compound & space group & method & result \\
\hline
Sr2GaSbO6 & P21/c & r2SCAN shifted to the HSE06 gap & refractive index at 589 nm (along b) 1.96; refractive index at 589 nm (nearly perpendicular to the ab plane) 1.96; refractive index at 589 nm (at 8° from a) 1.97 \\
Ca3Tl5 & Cmcm, #63 & DFT (r2SCAN) & plasma frequency 3.29 eV; rms Fermi velocity 5.52 ×10⁵ m/s; resistivity times mean free path 26.7 ×10⁻¹⁶ Ω m²; lowest plasma frequency 3.24 eV; highest plasma frequency 3.40 eV; resistivity times mean free path along best axis 25.6 ×10⁻¹⁶ Ω m² \\
LiCo2TeO6 & P1, #1 & r2SCAN+U & electron density of states mass 4.8 m_e; effective density of conduction states at 300 K 2.6e+20 per cm³; distance to the next conduction band of its spin 0.12 eV; distance to the conduction bottom of the other spin 1.43 eV; hole mass 6.5 m_e; hole density of states mass 6.8 m_e \\
Zr2CP & R-3m, #166 & DFT (r2SCAN) & permittivity at 633 nm (ε1) 12; permittivity at 633 nm (ε2) 15 \\